First-principles data

Formula; Space group; System; Theory; Remark; Result; experimental value
delta-hafnium mononitride; -; phosphorus dopant on a nitrogen site, substitution level 1/16; DFT-LDA; doubtful: it includes the strain energy of another functional's geometry; substitution energy 4.65 eV; -
HgSe2Zn; R3m; (11-20) facet, 10.4 Å thick; HSE06 hybrid DFT; -; CBM depth below vacuum 4.31 eV; -
LiCo2O4; Imma; -; DFT (PBEsol); -; "density of electronic states g(E) within roughly 0.4 eV on either side of the Fermi level 0.608 states/eV per atom; largest atomic spin magnetic moment 2.296 μB"; -
θ-Al2O3; C2/m; (100) surface, 5.7 Å film; PBE+D3(BJ); doubtful: it includes the strain energy of another functional's geometry; surface energy 0.86 J/m^2; Al2O3 (phase not stated): mean surface energy 0.905 J/m² (face)
Al3Ga; P2_1/m; (100) facet, 6.6 Å thick; DFT (PBE); -; density of electronic states g(E) within roughly 0.2 eV on either side of the Fermi level 0.410 states/eV per atom; -
RbTlO; P4/nmm; (100) surface, 12.7 Å film; DFT (PBEsol); -; "average nearest-neighbor distance ⟨d_NN⟩ 2.286 angstrom; distance between the top and bottom atomic planes of the slab 9.999 angstrom; shortest interatomic contact 2.055 angstrom"; -
defect chalcopyrite zinc gallium telluride; -; -; WC; -; formation energy from the elements -0.34 eV atom⁻¹; -
β-silicon nitride; P6_3/m; (0001) facet, 7.3 Å thick; PBEsol+D3; -; calculated band gap 1.70 eV; bulk Si3N4 (amorphous): band gap 5.0 eV (298 K)
TiGeO4; Immm; -; DFT-LDA; -; "D_calc 4.611 g/cc; average nearest-neighbor distance ⟨d_NN⟩ 1.811 angstrom; a-axis lattice constant 3.711 angstrom; unit-cell edge length b 8.330 angstrom; cell parameter along the c axis 8.597 angstrom; mean bond length at the Ti site for 4-fold coordination 1.852 angstrom"; -
B2 AlRu; Pm-3m; (110) surface, 6.4 Å film; DFT (PBE); -; density of electronic states g(E) within roughly 0.2 eV on either side of the Fermi level 0.942 states/eV per atom; -
Mg4S3Te; Pm; bromine dopant on a tellurium site (site 2 of 2), substitution level 1/4; r2SCAN meta-GGA; -; substitution energy 0.68 eV; -
In2Ga3As5; R3m; (11-20) surface, 4.1 Å film; DFT (PBEsol); -; CBM depth below vacuum 3.71 eV; -
BCWZr; R3m; neutral zirconium vacancy, simulation box of 28 atoms; DFT (PBE); -; density of electronic states g(E) within roughly 0.4 eV on either side of the Fermi level 0.346 states/eV per atom; -
Ca3Hg2; P4/mbm; (100) facet, 4.2 Å thick; DFT (PBEsol); -; surface energy 0.75 J/m^2; -
2H-MoTe2; P63/mmc; sheet, 4 layers; DFT-LDA; -; cleavage energy 0.24 J/m^2; -
Hg2SeTe; P3m1; (11-20) facet, 11.2 Å thick; HSE06 hybrid DFT; -; CBM depth below vacuum 4.40 eV; -
NbTe4W; P-6m2; neutral tungsten self-interstitial, simulation box of 24 atoms; DFT-LDA; doubtful: the average over energy may be far from the value at the Fermi level itself, and can even change the other way; density of electronic states g(E) within roughly 0.4 eV on either side of the Fermi level 0.542 states/eV per atom; -
Se4SnTi; P2/m; nanosheet, 1L; DFT-LDA; doubtful: it includes the strain energy of another functional's geometry; formation energy from the elements -0.62 eV atom⁻¹; -
iridium(IV) sulfide; Pnma; phosphorus dopant on a sulfur site (site 4 of 4), substitution level 1/32; DFT (PBEsol); doubtful: the moment doesn't fit the electron count, so bands are partly filled on this k-mesh; calculated HOMO-LUMO gap 0.000 eV; -
KCrS2; R-3m; (11-20) surface, 7.2 Å film; r2SCAN meta-GGA; -; magnetization M 0.75 μ_B/atom; -
wurtzite CdSe; P63mc; (11-20) surface, 4.3 Å film; PET-OMAD-S (machine-learned potential); -; surface energy 0.28 J/m^2; -
tetrataenite (FeNi); -; -; RPBE; doubtful: it includes the strain energy of another functional's geometry; formation energy from the elements -0.04 eV atom⁻¹; -
europium(II) oxide; Fm-3m; (110) facet, 3.5 Å thick; DFT (PBEsol); -; "average nearest-neighbor distance ⟨d_NN⟩ 2.224 angstrom; distance between the top and bottom atomic planes of the slab 1.794 angstrom; shortest interatomic contact 2.224 angstrom"; -
ORb; Immm; (100) facet, 8.3 Å thick; DFT (PBE); -; valence band maximum below the vacuum level 1.86 eV; -
thallium bismuth telluride; R-3m; (11-20) facet, 6.7 Å thick; DFT (PBE); doubtful: it includes the strain energy of another functional's geometry; surface energy 0.38 J/m^2; -
MgZnSn2O6; R3; -; DFT (PBEsol); -; "a-axis lattice constant 5.290 angstrom; cell parameter along the c axis 14.09 angstrom"; -
indium monotelluride; -; (001)-cut slab, approximately 9 Å thick; AM05; -; electron work function 4.59 eV; -
Al2AsP; R3m; (11-20) facet, 7.9 Å thick; DFT (PBEsol); -; CBM depth below vacuum 4.42 eV; -
H4K2Na2SSe3; Cm; -; mBJ; -; calculated band gap 4.55 eV; -
N4NaScZn4; P2/m; (100) facet, 11.5 Å thick; r²SCAN+D3(BJ); -; calculated minimum direct band gap 1.168 eV; -
zirconium orthosilicate; I-4m2; (100) facet, 9.3 Å thick; r2SCAN meta-GGA; doubtful: it includes the strain energy of another functional's geometry; surface energy 0.90 J/m^2; -
vanadium diselenide; -; arsenic dopant on a selenium site in a sheet, 4.17% As doping; DFT (PBE); -; electron work function 5.05 eV; -